Computed values

With HSE06, we obtain for a substitutional Al impurity at the Si site neighboring an interstitial H atom in α-quartz SiO₂ in No. 154 (energetically preferred configuration in each charge state) (remark: the supercell may bias an open shell's anisotropy; not checked against measurements) a variation in defect formation energy with Fermi level at the top of the valence band, charge state +1, isotropic volume change of -1.5% of 39 meV, a variation in defect formation energy with Fermi level at the top of the valence band, charge state +1, isotropic volume change of +1.5% of -35 meV, a change in defect formation energy at -2% biaxial strain in the (001) plane for charge state +1, with the Fermi level at the VBM of 114 meV, a change in defect formation energy at +2% biaxial strain in the (001) plane for charge state +1, with the Fermi level at the VBM of -106 meV, an E_form(ε = -1%) − E_form(ε = 0), uniaxial σ ∥ [100], q = +1, EF = EV, lowest-energy orientation of -1 meV and an E_form(ε = +1%) − E_form(ε = 0), uniaxial σ ∥ [100], q = +1, EF = EV, lowest-energy orientation of -36 meV.